Relaxed structures from a DFT study of Bi substituting for Cu at the Σ9 (221)[1-10] symmetric tilt grain boundary in fcc Cu; one Bi atom per 0.39 nm² of boundary, pulled along its normal at 0 K with the lateral lattice held, 80-site bicrystal 5.1 Å across at its narrowest with boundaries 12 Å apart

They can include metastable forms, forms that only their symmetry keeps from distorting, and reference structures, such as a clean host or a free molecule. Many lattices were held, and may come from another functional. Learned potentials proposed many of the starting structures, and made any amorphous part.

A periodic cell (2 Bi and 78 Cu atoms), relaxed in RPBE with the lattice held, which leaves a tensile stress of 7.1 GPa along z:
80
Lattice="5.2044 0 0 2.6022 7.8066 0 0 0 28.6274" pbc="T T T"
Cu 4.549 7.29 0.437
Cu 7.141 7.276 0.443
Bi 5.854 2.259 0.529
Cu 3.25 3.229 1.398
Cu 1.936 5.316 2.066
Cu 4.559 5.32 2.054
Cu 3.247 7.502 2.72
Cu 5.847 7.499 2.71
Cu 1.955 1.867 3.351
Cu 4.535 1.868 3.353
Cu 3.248 4.044 3.942
Cu 5.845 4.043 3.97
Cu 4.546 6.211 4.613
Cu 7.147 6.219 4.617
Cu 0.641 0.574 5.267
Cu 3.244 0.573 5.274
Cu 1.943 2.774 5.856
Cu 4.546 2.77 5.859
Cu 3.24 4.958 6.503
Cu 5.849 4.961 6.507
Cu 4.543 7.083 7.206
Cu 7.146 7.091 7.253
Cu 0.64 1.499 7.771
Cu 3.242 1.497 7.772
Cu 4.541 3.702 8.349
Cu 1.941 3.7 8.377
Cu 3.241 5.774 9.223
Cu 5.843 5.772 9.215
Cu 1.94 0.202 9.64
Cu 4.543 0.246 9.733
Cu 3.242 2.533 10.231
Cu 5.837 2.536 10.229
Cu 1.938 4.558 11.338
Cu 4.539 4.549 11.393
Cu 3.232 6.764 11.675
Cu 5.844 6.764 11.664
Cu 1.933 1.154 11.964
Bi 4.535 1.641 12.681
Cu 3.25 5.174 13.747
Cu 5.851 5.187 13.749
Cu 3.249 6.759 15.798
Cu 5.854 6.759 15.807
Cu 1.948 4.582 16.146
Cu 4.551 4.578 16.14
Cu 3.25 2.486 17.036
Cu 5.851 2.487 17.038
Cu 1.947 0.304 17.616
Cu 4.552 0.305 17.616
Cu 3.251 5.913 18.225
Cu 5.852 5.91 18.231
Cu 1.949 3.757 18.86
Cu 4.55 3.758 18.864
Cu 0.647 1.564 19.532
Cu 3.25 1.565 19.532
Cu 4.55 7.198 20.167
Cu 7.153 7.198 20.164
Cu 3.247 5.015 20.762
Cu 5.851 5.012 20.762
Cu 1.946 2.843 21.421
Cu 4.549 2.842 21.422
Cu 0.645 0.69 22.091
Cu 3.248 0.69 22.094
Cu 4.549 6.291 22.672
Cu 7.147 6.292 22.673
Cu 3.246 4.108 23.302
Cu 5.847 4.109 23.312
Cu 1.945 1.987 24.053
Cu 4.547 1.987 24.057
Cu 3.245 7.573 24.558
Cu 5.847 7.582 24.579
Cu 1.946 5.342 25.182
Cu 4.543 5.343 25.184
Cu 3.245 3.251 26.025
Cu 5.848 3.259 26.032
Cu 1.942 1.024 26.536
Cu 4.544 1.024 26.54
Cu 3.242 6.635 26.983
Cu 5.846 6.629 26.986
Cu 1.967 4.641 28.013
Cu 4.522 4.638 28.004

A periodic cell (80 Cu atoms), relaxed in r2SCAN with the lattice held, which leaves a tensile stress of 0.6 GPa along z:
80
Lattice="5.0669 0 0 2.5334 7.6003 0 0 0 24.3946" pbc="T T T"
Cu 2.533 0.877 0.545
Cu 5.066 0.877 0.545
Cu 1.265 2.927 1.051
Cu 3.798 2.927 1.051
Cu 2.533 5.097 1.567
Cu 5.067 5.097 1.567
Cu 3.799 7.156 2.218
Cu 6.332 7.156 2.219
Cu 2.532 1.678 2.864
Cu 5.065 1.678 2.863
Cu 3.798 3.814 3.393
Cu 6.332 3.815 3.393
Cu 2.531 5.912 3.996
Cu 5.065 5.912 3.996
Cu 1.264 0.407 4.629
Cu 3.797 0.407 4.629
Cu 2.531 2.54 5.203
Cu 5.064 2.54 5.202
Cu 3.798 4.652 5.787
Cu 6.331 4.653 5.787
Cu 2.531 6.744 6.414
Cu 5.064 6.744 6.414
Cu 1.264 1.257 6.997
Cu 3.797 1.257 6.998
Cu 2.531 3.389 7.572
Cu 5.064 3.389 7.571
Cu 3.796 5.483 8.206
Cu 6.33 5.484 8.206
Cu 2.529 7.582 8.806
Cu 5.063 7.583 8.806
Cu 1.264 2.119 9.337
Cu 3.798 2.119 9.337
Cu 2.53 4.24 9.984
Cu 5.063 4.24 9.985
Cu 3.795 6.3 10.634
Cu 6.329 6.3 10.633
Cu 2.532 0.87 11.147
Cu 5.065 0.869 11.147
Cu 1.263 2.918 11.657
Cu 3.796 2.918 11.658
Cu 2.526 6.723 12.742
Cu 5.061 6.723 12.742
Cu 3.794 4.673 13.247
Cu 6.328 4.672 13.247
Cu 2.528 2.505 13.767
Cu 5.062 2.505 13.767
Cu 1.262 0.444 14.415
Cu 3.796 0.443 14.415
Cu 2.529 5.922 15.06
Cu 5.063 5.922 15.06
Cu 1.263 3.786 15.591
Cu 3.797 3.786 15.591
Cu 2.53 1.688 16.194
Cu 5.064 1.688 16.193
Cu 3.798 7.192 16.826
Cu 6.331 7.192 16.826
Cu 2.532 5.06 17.4
Cu 5.065 5.061 17.4
Cu 1.265 2.947 17.984
Cu 3.798 2.947 17.985
Cu 2.532 0.856 18.611
Cu 5.065 0.856 18.61
Cu 3.799 6.343 19.195
Cu 6.332 6.343 19.195
Cu 2.532 4.21 19.768
Cu 5.065 4.21 19.768
Cu 1.265 2.115 20.401
Cu 3.799 2.115 20.402
Cu 2.533 0.017 21.004
Cu 5.066 0.017 21.004
Cu 3.799 5.48 21.534
Cu 6.332 5.481 21.534
Cu 2.533 3.358 22.179
Cu 5.066 3.358 22.179
Cu 1.267 1.299 22.832
Cu 3.8 1.298 22.831
Cu 2.533 6.728 23.346
Cu 5.066 6.728 23.346
Cu 3.8 4.678 23.852
Cu 6.334 4.679 23.852

A periodic cell (80 Cu atoms), relaxed in r2SCAN with the lattice held, which leaves a tensile stress of 6.5 GPa along z:
80
Lattice="5.0669 0 0 2.5334 7.6003 0 0 0 25.1264" pbc="T T T"
Cu 2.525 0.818 0.563
Cu 5.059 0.818 0.564
Cu 1.257 2.896 1.131
Cu 3.791 2.896 1.132
Cu 2.527 5.067 1.613
Cu 5.06 5.067 1.614
Cu 3.793 7.135 2.325
Cu 6.326 7.135 2.325
Cu 2.525 1.647 2.958
Cu 5.059 1.647 2.958
Cu 3.794 3.799 3.507
Cu 6.327 3.799 3.507
Cu 2.527 5.898 4.128
Cu 5.06 5.898 4.128
Cu 1.261 0.4 4.785
Cu 3.794 0.399 4.785
Cu 2.529 2.531 5.354
Cu 5.061 2.531 5.354
Cu 3.796 4.649 5.957
Cu 6.329 4.649 5.957
Cu 2.531 6.744 6.607
Cu 5.064 6.744 6.607
Cu 1.265 1.262 7.209
Cu 3.799 1.262 7.209
Cu 2.533 3.393 7.778
Cu 5.066 3.394 7.778
Cu 3.799 5.494 8.437
Cu 6.333 5.495 8.437
Cu 2.533 7.593 9.057
Cu 5.067 7.592 9.056
Cu 1.268 2.145 9.605
Cu 3.801 2.145 9.605
Cu 2.535 4.257 10.24
Cu 5.068 4.257 10.24
Cu 3.801 6.324 10.953
Cu 6.335 6.324 10.953
Cu 2.535 0.895 11.43
Cu 5.068 0.895 11.43
Cu 1.268 2.972 12
Cu 3.801 2.972 12
Cu 2.537 6.776 13.129
Cu 5.071 6.776 13.129
Cu 3.805 4.697 13.694
Cu 6.339 4.697 13.694
Cu 2.536 2.526 14.177
Cu 5.07 2.526 14.177
Cu 1.27 0.458 14.889
Cu 3.804 0.458 14.889
Cu 2.538 5.945 15.521
Cu 5.071 5.945 15.521
Cu 1.27 3.793 16.07
Cu 3.803 3.793 16.07
Cu 2.537 1.695 16.692
Cu 5.07 1.694 16.691
Cu 3.803 7.192 17.349
Cu 6.336 7.192 17.349
Cu 2.536 5.061 17.918
Cu 5.069 5.061 17.918
Cu 1.268 2.943 18.521
Cu 3.801 2.943 18.521
Cu 2.533 0.848 19.17
Cu 5.067 0.847 19.17
Cu 3.799 6.329 19.773
Cu 6.332 6.329 19.773
Cu 2.532 4.198 20.342
Cu 5.065 4.198 20.342
Cu 1.265 2.097 21.001
Cu 3.798 2.097 21.001
Cu 5.065 7.598 21.62
Cu 7.598 7.599 21.62
Cu 3.798 5.446 22.169
Cu 6.331 5.446 22.169
Cu 2.531 3.335 22.804
Cu 5.064 3.334 22.803
Cu 1.263 1.267 23.515
Cu 3.797 1.267 23.514
Cu 2.532 6.696 23.995
Cu 5.065 6.696 23.993
Cu 3.798 4.619 24.564
Cu 6.332 4.619 24.563

A periodic cell (80 Cu atoms), relaxed in r2SCAN with the lattice held, which leaves a tensile stress of 10.9 GPa along z:
80
Lattice="5.0669 0 0 2.5334 7.6003 0 0 0 25.8583" pbc="T T T"
Cu 2.53 0.746 0.577
Cu 5.064 0.746 0.577
Cu 1.262 2.844 1.213
Cu 3.795 2.844 1.212
Cu 2.528 5.017 1.664
Cu 5.062 5.017 1.664
Cu 3.797 7.099 2.418
Cu 6.33 7.099 2.418
Cu 2.53 1.606 3.057
Cu 5.063 1.606 3.057
Cu 1.264 3.774 3.623
Cu 3.797 3.774 3.622
Cu 2.53 5.88 4.255
Cu 5.063 5.88 4.256
Cu 1.263 0.386 4.94
Cu 3.797 0.386 4.94
Cu 2.532 2.522 5.509
Cu 5.065 2.522 5.507
Cu 3.8 4.65 6.126
Cu 6.334 4.649 6.126
Cu 2.534 6.749 6.801
Cu 5.068 6.749 6.801
Cu 1.27 1.276 7.42
Cu 3.803 1.276 7.42
Cu 2.538 3.412 7.988
Cu 5.072 3.412 7.987
Cu 3.805 5.518 8.671
Cu 6.339 5.519 8.67
Cu 2.539 0.024 9.305
Cu 5.072 0.024 9.306
Cu 1.273 2.191 9.871
Cu 3.807 2.192 9.871
Cu 2.54 4.3 10.508
Cu 5.074 4.3 10.508
Cu 3.807 6.381 11.264
Cu 6.341 6.381 11.262
Cu 2.543 0.953 11.716
Cu 5.076 0.953 11.717
Cu 1.274 3.052 12.349
Cu 3.808 3.053 12.349
Cu 2.536 6.852 13.508
Cu 5.069 6.853 13.507
Cu 3.804 4.753 14.141
Cu 6.337 4.753 14.139
Cu 2.539 2.579 14.591
Cu 5.072 2.579 14.592
Cu 1.27 0.499 15.35
Cu 3.803 0.499 15.35
Cu 2.536 5.991 15.985
Cu 5.07 5.991 15.986
Cu 6.337 3.822 16.548
Cu 3.803 3.822 16.551
Cu 2.536 1.717 17.187
Cu 5.07 1.717 17.188
Cu 3.802 7.21 17.869
Cu 6.336 7.211 17.87
Cu 2.535 5.074 18.436
Cu 5.068 5.075 18.436
Cu 1.267 2.949 19.056
Cu 3.8 2.949 19.057
Cu 2.532 0.848 19.73
Cu 5.066 0.848 19.73
Cu 3.797 6.321 20.348
Cu 6.331 6.321 20.348
Cu 2.529 4.185 20.917
Cu 5.063 4.185 20.917
Cu 1.262 2.079 21.601
Cu 3.796 2.078 21.601
Cu 2.529 7.572 22.235
Cu 5.062 7.572 22.234
Cu 3.795 5.405 22.8
Cu 6.328 5.405 22.801
Cu 2.528 3.297 23.439
Cu 5.061 3.297 23.438
Cu 1.26 1.215 24.19
Cu 3.794 1.215 24.191
Cu 2.526 6.643 24.646
Cu 5.059 6.643 24.645
Cu 3.795 4.545 25.28
Cu 6.328 4.545 25.28

A periodic cell (80 Cu atoms), relaxed in r2SCAN with the lattice held, which leaves a tensile stress of 14.2 GPa along z:
80
Lattice="5.0669 0 0 2.5334 7.6003 0 0 0 26.5901" pbc="T T T"
Cu 2.532 0.671 0.586
Cu 5.066 0.671 0.584
Cu 1.264 2.783 1.295
Cu 3.798 2.782 1.295
Cu 2.532 4.958 1.722
Cu 5.065 4.959 1.72
Cu 3.8 7.057 2.502
Cu 6.334 7.057 2.502
Cu 2.533 1.561 3.167
Cu 5.066 1.561 3.167
Cu 1.265 3.743 3.738
Cu 3.799 3.743 3.738
Cu 2.532 5.861 4.383
Cu 5.066 5.861 4.382
Cu 1.265 0.368 5.097
Cu 3.799 0.368 5.097
Cu 2.533 2.511 5.669
Cu 5.066 2.511 5.668
Cu 3.801 4.649 6.292
Cu 6.334 4.649 6.292
Cu 2.535 6.752 6.997
Cu 5.068 6.752 6.997
Cu 1.269 1.285 7.63
Cu 3.803 1.285 7.63
Cu 2.537 3.431 8.195
Cu 5.071 3.431 8.194
Cu 3.804 5.541 8.903
Cu 6.337 5.541 8.903
Cu 2.538 0.053 9.562
Cu 5.071 0.053 9.562
Cu 1.27 2.238 10.128
Cu 3.803 2.237 10.128
Cu 2.536 4.347 10.781
Cu 5.07 4.347 10.781
Cu 3.805 6.439 11.582
Cu 6.338 6.439 11.582
Cu 2.539 1.017 12.004
Cu 5.072 1.017 12.003
Cu 1.271 3.134 12.697
Cu 3.804 3.134 12.698
Cu 2.539 6.934 13.89
Cu 5.073 6.934 13.89
Cu 3.807 4.816 14.584
Cu 6.341 4.817 14.584
Cu 2.539 2.637 15.004
Cu 5.072 2.638 15.007
Cu 1.271 0.545 15.807
Cu 3.804 0.545 15.807
Cu 2.538 6.035 16.459
Cu 5.071 6.035 16.459
Cu 3.805 3.851 17.025
Cu 6.339 3.851 17.024
Cu 2.538 1.738 17.686
Cu 5.072 1.738 17.685
Cu 3.805 7.228 18.393
Cu 6.338 7.228 18.393
Cu 2.537 5.082 18.957
Cu 5.07 5.082 18.956
Cu 1.269 2.949 19.591
Cu 3.802 2.949 19.591
Cu 2.535 0.846 20.296
Cu 5.068 0.846 20.295
Cu 3.8 6.308 20.918
Cu 6.333 6.308 20.918
Cu 2.532 4.166 21.491
Cu 5.066 4.166 21.491
Cu 1.266 2.058 22.204
Cu 3.799 2.057 22.204
Cu 2.532 7.54 22.848
Cu 5.066 7.54 22.848
Cu 3.8 5.359 23.422
Cu 6.333 5.359 23.422
Cu 2.533 3.254 24.084
Cu 5.066 3.254 24.084
Cu 1.265 1.155 24.861
Cu 3.798 1.155 24.863
Cu 2.53 6.58 25.294
Cu 5.063 6.581 25.296
Cu 3.798 4.468 26.002
Cu 6.331 4.468 26.001

A periodic cell (80 Cu atoms), relaxed in r2SCAN with the lattice held, which leaves a tensile stress of 13.0 GPa along z:
80
Lattice="5.0669 0 0 2.5334 7.6003 0 0 0 27.3219" pbc="T T T"
Cu 2.546 0.538 0.327
Cu 5.08 0.538 0.327
Cu 1.282 2.453 1.53
Cu 3.815 2.453 1.53
Cu 2.546 4.724 1.868
Cu 5.08 4.725 1.867
Cu 3.81 7.016 2.251
Cu 6.344 7.016 2.251
Cu 2.546 1.285 3.494
Cu 5.079 1.285 3.494
Cu 1.275 3.594 3.86
Cu 3.808 3.594 3.86
Cu 2.538 5.897 4.197
Cu 5.071 5.897 4.197
Cu 1.274 0.153 5.501
Cu 3.807 0.153 5.501
Cu 2.538 2.454 5.823
Cu 5.071 2.453 5.823
Cu 3.8 4.775 6.17
Cu 6.334 4.774 6.17
Cu 2.538 6.618 7.478
Cu 5.071 6.618 7.478
Cu 1.269 1.34 7.824
Cu 3.802 1.34 7.824
Cu 2.531 3.643 8.144
Cu 5.064 3.643 8.144
Cu 3.801 5.494 9.456
Cu 6.335 5.494 9.456
Cu 2.532 0.201 9.787
Cu 5.065 0.201 9.787
Cu 1.261 2.515 10.149
Cu 3.794 2.515 10.149
Cu 2.531 4.376 11.407
Cu 5.064 4.375 11.407
Cu 3.796 6.675 11.779
Cu 6.329 6.675 11.779
Cu 2.526 1.352 12.115
Cu 5.06 1.352 12.115
Cu 1.263 3.259 13.335
Cu 3.796 3.259 13.336
Cu 2.53 7.072 13.994
Cu 5.064 7.072 13.994
Cu 3.795 5.146 15.194
Cu 6.328 5.146 15.194
Cu 2.531 2.873 15.549
Cu 5.065 2.873 15.549
Cu 1.266 0.581 15.931
Cu 3.799 0.581 15.931
Cu 2.53 6.305 17.157
Cu 5.063 6.305 17.158
Cu 3.802 4.003 17.534
Cu 6.335 4.002 17.534
Cu 2.538 1.703 17.88
Cu 5.071 1.703 17.88
Cu 3.801 7.433 19.157
Cu 6.334 7.433 19.157
Cu 2.539 5.141 19.494
Cu 5.072 5.141 19.493
Cu 1.275 2.83 19.854
Cu 3.808 2.83 19.854
Cu 2.537 0.966 21.126
Cu 5.071 0.966 21.126
Cu 3.808 6.256 21.49
Cu 6.342 6.256 21.49
Cu 2.544 3.965 21.826
Cu 5.078 3.965 21.826
Cu 1.274 2.092 23.097
Cu 3.808 2.091 23.097
Cu 2.545 7.397 23.448
Cu 5.078 7.397 23.448
Cu 3.815 5.097 23.828
Cu 6.348 5.097 23.829
Cu 2.546 3.214 25.042
Cu 5.079 3.214 25.041
Cu 1.281 0.929 25.434
Cu 3.814 0.929 25.434
Cu 2.55 6.26 25.789
Cu 5.083 6.26 25.789
Cu 3.814 4.328 26.974
Cu 6.348 4.328 26.973

A periodic cell (80 Cu atoms), relaxed in r2SCAN with the lattice held, which leaves a tensile stress of 13.9 GPa along z:
80
Lattice="5.0669 0 0 2.5334 7.6003 0 0 0 28.0538" pbc="T T T"
Cu 2.542 0.497 0.226
Cu 5.076 0.497 0.226
Cu 1.278 2.276 1.698
Cu 3.811 2.273 1.699
Cu 2.542 4.622 1.977
Cu 5.076 4.623 1.977
Cu 3.807 7.051 2.217
Cu 6.341 7.052 2.218
Cu 2.544 1.165 3.734
Cu 5.078 1.166 3.734
Cu 1.274 3.543 3.989
Cu 3.807 3.542 3.989
Cu 2.538 5.942 4.206
Cu 5.071 5.943 4.206
Cu 1.276 0.054 5.768
Cu 3.809 0.054 5.768
Cu 2.539 2.442 5.994
Cu 5.073 2.442 5.994
Cu 3.803 4.849 6.228
Cu 6.336 4.849 6.228
Cu 2.539 6.548 7.788
Cu 5.073 6.547 7.788
Cu 1.27 1.354 8.022
Cu 3.804 1.355 8.022
Cu 2.533 3.743 8.249
Cu 5.066 3.743 8.249
Cu 3.804 5.456 9.81
Cu 6.337 5.456 9.81
Cu 2.534 0.255 10.026
Cu 5.067 0.255 10.027
Cu 1.263 2.63 10.283
Cu 3.796 2.63 10.283
Cu 2.533 4.346 11.797
Cu 5.066 4.346 11.798
Cu 3.798 6.776 12.039
Cu 6.331 6.775 12.039
Cu 2.528 1.523 12.319
Cu 5.062 1.522 12.319
Cu 1.264 3.303 13.79
Cu 3.798 3.303 13.789
Cu 2.531 7.103 14.255
Cu 5.065 7.104 14.255
Cu 3.794 5.32 15.723
Cu 6.328 5.32 15.723
Cu 2.531 2.973 16.005
Cu 5.064 2.974 16.005
Cu 1.265 0.546 16.247
Cu 3.798 0.547 16.247
Cu 2.528 6.429 17.759
Cu 5.061 6.429 17.758
Cu 3.8 4.055 18.016
Cu 6.333 4.055 18.015
Cu 2.536 1.656 18.235
Cu 5.069 1.657 18.235
Cu 3.799 7.541 19.792
Cu 6.332 7.54 19.792
Cu 2.536 5.154 20.02
Cu 5.069 5.154 20.02
Cu 1.272 2.75 20.256
Cu 3.805 2.749 20.256
Cu 2.535 1.048 21.812
Cu 5.068 1.048 21.812
Cu 3.806 6.243 22.047
Cu 6.339 6.242 22.048
Cu 2.541 3.856 22.276
Cu 5.075 3.856 22.277
Cu 1.27 2.14 23.835
Cu 3.804 2.141 23.834
Cu 2.54 7.342 24.052
Cu 5.074 7.343 24.052
Cu 3.81 4.968 24.31
Cu 6.344 4.968 24.31
Cu 2.54 3.25 25.822
Cu 5.074 3.251 25.822
Cu 1.275 0.823 26.064
Cu 3.809 0.823 26.064
Cu 2.544 6.075 26.345
Cu 5.077 6.077 26.345
Cu 3.809 4.297 27.814
Cu 6.342 4.293 27.815

A periodic cell (80 Cu atoms), relaxed in r2SCAN with the lattice held, which leaves a tensile stress of 15.6 GPa along z:
80
Lattice="5.0669 0 0 2.5334 7.6003 0 0 0 26.956" pbc="T T T"
Cu 2.536 0.633 0.58
Cu 5.069 0.632 0.58
Cu 1.268 2.745 1.336
Cu 3.802 2.745 1.335
Cu 2.535 4.925 1.755
Cu 5.069 4.925 1.756
Cu 3.803 7.039 2.535
Cu 6.336 7.039 2.535
Cu 2.536 1.539 3.226
Cu 5.069 1.539 3.228
Cu 1.267 3.729 3.792
Cu 3.801 3.728 3.794
Cu 2.534 5.855 4.438
Cu 5.068 5.855 4.438
Cu 1.268 0.358 5.18
Cu 3.801 0.357 5.179
Cu 2.534 2.509 5.743
Cu 5.068 2.509 5.746
Cu 3.803 4.655 6.368
Cu 6.336 4.654 6.367
Cu 2.537 6.753 7.101
Cu 5.07 6.753 7.099
Cu 1.271 1.296 7.728
Cu 3.804 1.296 7.729
Cu 2.538 3.448 8.29
Cu 5.072 3.448 8.291
Cu 3.806 5.553 9.028
Cu 6.339 5.553 9.028
Cu 2.539 0.077 9.682
Cu 5.072 0.077 9.679
Cu 1.271 2.267 10.246
Cu 3.804 2.267 10.246
Cu 2.537 4.37 10.93
Cu 5.07 4.37 10.93
Cu 3.805 6.479 11.72
Cu 6.338 6.48 11.718
Cu 2.538 1.059 12.14
Cu 5.071 1.059 12.136
Cu 1.271 3.174 12.883
Cu 3.805 3.174 12.886
Cu 2.539 6.969 14.059
Cu 5.073 6.97 14.063
Cu 3.806 4.857 14.813
Cu 6.339 4.856 14.812
Cu 2.539 2.674 15.224
Cu 5.072 2.675 15.227
Cu 1.272 0.565 16.015
Cu 3.805 0.565 16.016
Cu 2.538 6.064 16.703
Cu 5.071 6.063 16.706
Cu 3.806 3.872 17.269
Cu 6.34 3.872 17.267
Cu 2.539 1.747 17.92
Cu 5.073 1.748 17.919
Cu 3.805 7.244 18.659
Cu 6.339 7.244 18.657
Cu 2.538 5.092 19.22
Cu 5.071 5.092 19.221
Cu 1.27 2.949 19.848
Cu 3.803 2.949 19.846
Cu 2.536 0.85 20.579
Cu 5.069 0.851 20.58
Cu 3.802 6.306 21.204
Cu 6.335 6.306 21.203
Cu 2.535 4.154 21.77
Cu 5.068 4.155 21.769
Cu 1.268 2.051 22.508
Cu 3.801 2.051 22.508
Cu 2.535 7.526 23.156
Cu 5.068 7.526 23.154
Cu 3.802 5.337 23.723
Cu 6.335 5.337 23.722
Cu 2.535 3.236 24.411
Cu 5.069 3.236 24.411
Cu 1.268 1.124 25.193
Cu 3.801 1.125 25.196
Cu 2.534 6.545 25.613
Cu 5.068 6.545 25.613
Cu 3.802 4.432 26.365
Cu 6.335 4.432 26.367

A periodic cell (80 Cu atoms), relaxed in r2SCAN with the lattice held, which leaves a tensile stress of 16.1 GPa along z:
80
Lattice="5.0669 0 0 2.5334 7.6003 0 0 0 27.139" pbc="T T T"
Cu 2.537 0.601 0.572
Cu 5.071 0.601 0.572
Cu 1.27 2.712 1.359
Cu 3.803 2.713 1.357
Cu 2.536 4.898 1.768
Cu 5.069 4.898 1.769
Cu 3.803 7.021 2.544
Cu 6.337 7.021 2.544
Cu 2.536 1.515 3.261
Cu 5.07 1.515 3.26
Cu 1.269 3.713 3.819
Cu 3.802 3.712 3.818
Cu 2.535 5.846 4.46
Cu 5.068 5.846 4.459
Cu 1.268 0.343 5.225
Cu 3.802 0.343 5.224
Cu 2.534 2.502 5.781
Cu 5.068 2.502 5.781
Cu 3.801 4.653 6.398
Cu 6.335 4.654 6.399
Cu 2.535 6.745 7.158
Cu 5.068 6.745 7.158
Cu 1.268 1.297 7.772
Cu 3.802 1.297 7.773
Cu 2.535 3.455 8.33
Cu 5.068 3.455 8.332
Cu 3.802 5.552 9.097
Cu 6.335 5.553 9.097
Cu 2.534 0.087 9.735
Cu 5.068 0.087 9.735
Cu 1.266 2.283 10.294
Cu 3.799 2.283 10.295
Cu 2.532 4.377 11.013
Cu 5.066 4.377 11.012
Cu 3.8 6.5 11.785
Cu 6.333 6.501 11.783
Cu 2.531 1.084 12.196
Cu 5.065 1.084 12.195
Cu 1.265 3.194 12.986
Cu 3.798 3.194 12.983
Cu 2.533 6.995 14.14
Cu 5.066 6.994 14.141
Cu 3.8 4.884 14.927
Cu 6.334 4.884 14.928
Cu 2.534 2.7 15.338
Cu 5.067 2.699 15.339
Cu 1.267 0.576 16.112
Cu 3.8 0.576 16.112
Cu 2.534 6.083 16.829
Cu 5.067 6.082 16.829
Cu 3.801 3.886 17.39
Cu 6.335 3.886 17.391
Cu 2.535 1.751 18.028
Cu 5.069 1.752 18.025
Cu 3.802 7.255 18.794
Cu 6.336 7.255 18.794
Cu 2.536 5.097 19.352
Cu 5.069 5.096 19.353
Cu 1.268 2.944 19.967
Cu 3.802 2.944 19.966
Cu 2.535 0.853 20.726
Cu 5.069 0.852 20.728
Cu 3.802 6.301 21.344
Cu 6.335 6.3 21.344
Cu 2.536 4.141 21.9
Cu 5.069 4.141 21.9
Cu 1.269 2.044 22.667
Cu 3.802 2.044 22.667
Cu 2.536 7.511 23.308
Cu 5.07 7.51 23.306
Cu 3.804 5.313 23.865
Cu 6.338 5.314 23.864
Cu 2.537 3.219 24.581
Cu 5.071 3.219 24.581
Cu 1.27 1.096 25.355
Cu 3.803 1.097 25.357
Cu 2.538 6.511 25.767
Cu 5.071 6.512 25.767
Cu 3.805 4.401 26.551
Cu 6.338 4.4 26.553

A periodic cell (80 Cu atoms), relaxed in PBEsol with the lattice held, which leaves a tensile stress of 0.8 GPa along z:
80
Lattice="5.0476 0 0 2.5238 7.5715 0 0 0 24.3021" pbc="T T T"
Cu 2.525 0.879 0.543
Cu 5.048 0.879 0.543
Cu 1.262 2.919 1.037
Cu 3.786 2.92 1.037
Cu 2.525 5.085 1.549
Cu 5.049 5.087 1.548
Cu 3.786 7.134 2.202
Cu 6.311 7.133 2.203
Cu 2.524 1.679 2.85
Cu 5.047 1.679 2.85
Cu 3.786 3.807 3.372
Cu 6.31 3.807 3.372
Cu 2.524 5.895 3.976
Cu 5.048 5.896 3.975
Cu 1.262 0.411 4.607
Cu 3.786 0.41 4.607
Cu 2.523 2.536 5.18
Cu 5.047 2.536 5.18
Cu 3.785 4.64 5.761
Cu 6.309 4.641 5.761
Cu 2.523 6.724 6.387
Cu 5.047 6.724 6.386
Cu 1.261 1.256 6.968
Cu 3.785 1.255 6.967
Cu 2.522 3.381 7.54
Cu 5.046 3.381 7.541
Cu 3.783 5.468 8.17
Cu 6.307 5.469 8.171
Cu 2.522 7.557 8.776
Cu 5.045 7.556 8.776
Cu 1.259 2.113 9.298
Cu 3.783 2.112 9.298
Cu 2.52 4.23 9.943
Cu 5.044 4.23 9.943
Cu 3.782 6.278 10.597
Cu 6.306 6.278 10.597
Cu 2.519 0.872 11.114
Cu 5.043 0.872 11.114
Cu 1.257 2.914 11.603
Cu 3.781 2.913 11.602
Cu 2.52 6.699 12.695
Cu 5.044 6.698 12.695
Cu 3.782 4.657 13.185
Cu 6.307 4.657 13.185
Cu 2.519 2.49 13.7
Cu 5.043 2.49 13.7
Cu 1.258 0.443 14.355
Cu 3.782 0.442 14.354
Cu 2.521 5.897 15.001
Cu 5.045 5.896 15
Cu 1.259 3.769 15.522
Cu 3.782 3.769 15.522
Cu 2.52 1.68 16.128
Cu 5.044 1.68 16.127
Cu 3.782 7.164 16.758
Cu 6.307 7.164 16.757
Cu 2.521 5.039 17.33
Cu 5.045 5.039 17.33
Cu 1.26 2.935 17.911
Cu 3.783 2.935 17.912
Cu 2.522 0.851 18.538
Cu 5.046 0.851 18.537
Cu 3.783 6.319 19.119
Cu 6.308 6.319 19.119
Cu 2.522 4.194 19.692
Cu 5.046 4.194 19.691
Cu 1.262 2.106 20.321
Cu 3.785 2.106 20.322
Cu 2.523 0.017 20.927
Cu 5.047 0.017 20.927
Cu 3.785 5.462 21.449
Cu 6.309 5.462 21.449
Cu 2.524 3.344 22.094
Cu 5.048 3.344 22.093
Cu 1.262 1.295 22.747
Cu 3.786 1.296 22.747
Cu 2.525 6.702 23.267
Cu 5.048 6.702 23.267
Cu 3.788 4.66 23.753
Cu 6.311 4.661 23.754
